Computed values

Task: estimate the PBEsol on r2SCAN geometries result for molybdenum diffusion by exchange with a vacancy in HfN (Fm-3m, #225) (occupying the Hf lattice site, associated with a missing Hf atom) (remark: the same calculation in r2SCAN missed its lab check).
Answer: E_a for diffusion at constant c_v 4.40 eV

Task: estimate the optB88-vdW//rev-vdW-DF2 result for the reaction Ni(iPr-dad)2(g) + Al(CH3)3(g) → NiAl(s) + 5 CH3CCH(g) + 4 HCN(g) + 17/2 H2(g) (iPr-dad: 1,4-diisopropyl-1,4-diazabutadiene) (remark: this method missed its lab check, putting depositions too far uphill).
Answer: reaction energy from total electronic energies 17.69 eV, Δ_rG at 200 °C, p_i = 1 bar for every gas 4.39 eV, Δ_rG at 300 °C, p_i = 1 bar for every gas 2.12 eV and Δ_rG at 400 °C, p_i = 1 bar for every gas -0.16 eV

Q: What does detailed balance with unit sticking on RPBE//rev-vdW-DF2 give for BHCl2 adsorbed on Ni(111) (remark: the same calculation in rev-vdW-DF2 missed its lab check on binding energies)?
A: The log10 of the desorption rate constant in s⁻¹ at 200 °C is 12.6, the log10 of the desorption rate constant in s⁻¹ at 300 °C is 13.3 and the log10 of the desorption rate constant in s⁻¹ at 400 °C is 13.8.

Task: estimate the r2SCAN+rVV10 result for a free-standing (110) film of 6 cation layers cut from tetragonal (P42/nmc) ZrO2 (indexed on a 3.6 × 3.6 × 5.2 Å cell, with 2 H2O taken up on each face per 26 Å² cell) (remark: not checked against measurements).
Answer: mean d(M–OH) for surface OH bonded to 2 cations 2.23 Å and average net charge from Bader analysis of surface OH attached to 2 metal centers -0.69 e

Task: estimate the r2SCAN+rVV10 result for H2S on unpassivated TiC(100) (molecularly adsorbed at 0.82 per nm²) (remark: at best metastable, as a reacted form is lower in r2SCAN+rVV10).
Answer: net Bader charge of the adsorbate 0.02 e and adsorbate-induced work function change -0.36 eV

Q: What does transition-state theory on r2SCAN+rVV10 give for the reaction O-H* + AlMe2Cl → O-AlMeCl* + CH4 (first ligand exchange) on amorphous Ta2O5 with 4.7 OH per nm² (1.27 nm² cell) (remark: this method missed its lab check on barriers; one patch of a glass that a learned potential made; other bonds change too)?
A: The log10 of the rate constant in s⁻¹ from the adsorbed state at 100 °C is 5.4, the log10 of the rate constant in s⁻¹ from the adsorbed state at 200 °C is 6.8, the log10 of the rate constant in s⁻¹ from the adsorbed state at 300 °C is 7.8 and the log10 of the rate constant in s⁻¹ from the adsorbed state at 400 °C is 8.5.

Task: estimate the HSE06 on r2SCAN geometries result for a Zn atom (bonded to 4 O at 1.91 to 2.15 Å) in amorphous InGaZnO_x (In/Ga/Zn molar ratio 3/1/2) (pristine, quenched model 6) (remark: such values missed their lab check; a learned potential made the glass).
Answer: electric quadrupole interaction constant C_Q(⁶⁷Zn) -25.6 MHz

Task: estimate the LC-ωPBE-D3(BJ)/SMD//B3LYP-D4 result for the forward reaction of the aqueous equilibrium H2O + [In(OH)3(NH2)]⁻ ⇌ NH3 + [In(OH)4]⁻ (1 M undissociated species in pure water, implicit solvent only) (remark: checked against only a few measurements).
Answer: Δ_rG(25 °C) -47.7 kJ mol⁻¹

Q: What does r2SCAN meta-GGA give for S-phase Al2CuMg (remark: not checked against measurements)?
A: The Mg-s fraction of the projected DOS at the Fermi energy is 11 %, the Mg p-state weight in the summed PDOS at E_F is 4 %, the Al-s fraction of the projected DOS at the Fermi energy is 10 %, the Al p-state weight in the summed PDOS at E_F is 58 %, the Al d-orbital share of the PDOS at E_F is 1 % and the Cu-s fraction of the projected DOS at the Fermi energy is 3 %.

Task: estimate the r2SCAN+rVV10 result for the reaction Ga* + 3 F* + 3 C2H6(g) → Ga vacancy + Ga(C2H5)3(g) + 3 HF(g) at a top Ga atom (originally bonded to 3 F and 2 O) on fluorinated β-Ga2O3(010), θ(F) = 11.6 nm⁻² (cell area 1.37 nm²) (remark: this method missed its lab check on which materials etch; the surface is metastable, as it has a lower form).
Answer: energy of the overall reaction per atom removed 8.17 eV

Q: What does r2SCAN-D4//PBE0-D3(BJ) give for the gas-phase reaction In(OH) → In + OH (remark: not checked against measurements; spin-orbit coupling is treated only roughly)?
A: The bond-breaking enthalpy at 298 K is 387.2 kJ mol⁻¹.

Q: What does optB86b-vdW on r2SCAN geometries give for Si impurity in TiN (Fm-3m, #225) (chemical potentials bounded by the elemental phases or spontaneous vacancy formation, competing compounds not considered) (remark: not checked against measurements)?
A: The Q_int (equilibrium, Ti-rich, from the most stable site) is 7.54 eV and the Q_int (equilibrium, N-rich, from the most stable site) is 10.06 eV.